compound	space group	case	theory	remark	average DOS within approximately ±0.2 eV of the Fermi level [states/eV per atom]
Pd4Au3	Immm	(010) surface, 9.9 Å film	optB88-vdW	-	1.265
Rh$_{3}$Ru	Pm$\bar{3}$m, cubic	(111)-oriented surface, 8.7 Å thin film	HSE06	doubtful	0.994